- Y-Ni-Al compound YNiAl2 (Cmcm): r2SCAN meta-GGA V/N 17.7 A^3/atom
- CoTaTe2 (cobalt tantalum telluride) (P2_1/c): r2SCAN+rVV10 density 9.00 g/cm^3, ΔE vs. competing phases 83 meV/atom, cohesion energy 4.89 eV/atom
- GaAs:Be (N_Be = 10^18.85 cm⁻³, T_growth = 650 °C, anion share = 0.5): VASP (PBEsol with hybrid band edges) log₁₀(p/cm⁻³) 18.85, common logarithm of the compensating charge per cubic centimetre 14.39, dopant supersaturation -0.310 eV
- Pb5Zn2F14 (Cmce): r2SCAN meta-GGA V/N 14.2 A^3/atom
- ErMn2Ge2 (erbium manganese germanide) (I4/mmm), (001)-oriented surface: learned potential, on a structure that it relaxed and DFT didn't ΔE_H* (MLFF energy and relaxation, not DFT-relaxed) -0.27 eV, ΔE_N* (MLFF energy and relaxation, not DFT-relaxed) -0.64 eV, ΔE_H* − ΔE_N* (ML potential, geometry relaxed by the same potential and not by DFT) 0.37 eV
- BeInF5 (beryllium indium fluoride) (P-1): r2SCAN+rVV10 electron DOS mass 0.68 m_0, smallest principal value of the conduction-band effective mass tensor 0.61 m_0, m*e along the heaviest axis 0.78 m_0, energy of the next band above the CBM at the same k-point, relative to the CBM 2.79 eV, density of states effective mass of holes mdh 6.37 m_0, minimum eigenvalue of the hole effective-mass tensor 5.84 m_0
- VV⁰ (Ge+Ge+Ge cap) in 3C-SiC at strain ε = (+2, +2, +2)%: VASP (PBE, k-mesh) ZPL position 0.8429 eV, Huang–Rhys S factor 0.912, Stark dipole moment along z -2.66 D
- Zn2Ti4N3 (zinc titanium nitride) (P-3m1): r2SCAN meta-GGA calculated VBM–CBM gap 0.00 eV
- PbSnF8 (lead tin fluoride) (I-4): HSE06 hybrid DFT calculated VBM–CBM gap 4.34 eV
- WMo7N12 (tungsten molybdenum nitride) (Cm), compare: mixture: PBEsol against the same mixture formation energy with respect to competing phases (PBEsol) -5 meV/atom
- Er-Ni-Pb compound ErNiPb (F-43m): GGA-PBEsol (remark: 4f moments left out) magnetic moment per atom 0.00 Bohr magnetons per atom
- diamond (C), doped with 10^19 cm⁻³ B, grown at 1700 °C: our DFT code (r2SCAN) (remark: in holes, at the solubility limit) log10 doping limit (cm⁻³) 20.28